| Formula | Symmetry | Functional | Remark | Result |
|---|---|---|---|---|
| CTi2Tl MAX phase | - | r²SCAN+SOC | The undoped crystal's own electrons and holes change the coefficient by 10 μV/K or more up to 10²¹ per cm³ at 300 K, up to 10²¹ at 600 K and up to 10²¹ at 900 K, and the second set's often at heavier doping and lower temperature too. Those values hang on the overlap, and on giving electrons and holes the same relaxation time. r2SCAN can close a real gap. HSE06 gives these bands no gap | undoped Seebeck coefficient at room temperature in the density-of-states scattering model 1 uV/K; undoped Seebeck coefficient at 600 K in the density-of-states scattering model 2 uV/K; undoped Seebeck coefficient at 900 K in the density-of-states scattering model 7 uV/K |
| tetragonal Cd2P4SiSn | I-4 | r²SCAN+SOC | - | undoped Seebeck coefficient at 900 K in the density-of-states scattering model -830 uV/K |
| Hf2ZrN4 | Cmcm | HSE06+SOC | - | undoped Seebeck coefficient at 600 K in the density-of-states scattering model -448 uV/K; undoped Seebeck coefficient at 900 K in the density-of-states scattering model -330 uV/K |
| Bi2Ge2S5 | P-3m1 | HSE06+SOC | - | undoped Seebeck coefficient at room temperature in the density-of-states scattering model -795 uV/K; undoped Seebeck coefficient at 600 K in the density-of-states scattering model -413 uV/K; undoped Seebeck coefficient at 900 K in the density-of-states scattering model -302 uV/K |